DFT results

m-HfO2(-111), bare before treatment, with S on O sites at 6.9 nm⁻², recoil ejection of HfS from the surface, kick along the outward normal to the group HfS as a whole with ligands that it shared with its neighbours, which has 4 Hf-S and 1 S-Hf bonds to the surface and whose Hf lies 1.21 Å below the highest atom, 1.31 nm² cell at 0 K, one trajectory after a recoil of 16.34 eV, the departing fragment being the kicked atoms with any ligands that hung on them, less any that have broken away / r2SCAN molecular dynamics / Δz(t = 120.43 fs) of the outgoing fragment 3.55 Å / Δz(t = 147.43 fs) of the outgoing fragment 4.00 Å / Δz(t = 183.43 fs) of the outgoing fragment 4.50 Å / Δz(t = 234.12 fs) of the outgoing fragment 5.00 Å / Δz(t = 297.11 fs) of the outgoing fragment 5.51 Å / Δz(t = 360.11 fs) of the outgoing fragment 6.02 Å